{"formula": "C12H11NO2S", "sg": "P-1", "xc": "r2SCAN+rVV10", "atomic volume [Å3/atom]": 10.3}
{"formula": "K2ScIO6", "sg": "R-3m, rhombohedral", "xc": "r²SCAN", "ab-plane hole mass [m₀]": 2.9}
{"formula": "IrTeSe2", "sg": "P1, triclinic", "xc": "r²SCAN", "average Ir Bader charge [e]": -0.01, "average Te Bader charge [e]": 0.36, "average Se Bader charge [e]": -0.18}
{"formula": "KAgBeCl4", "sg": "P21/m", "xc": "r2SCAN+rVV10", "formation enthalpy [eV atom⁻¹]": -1.60}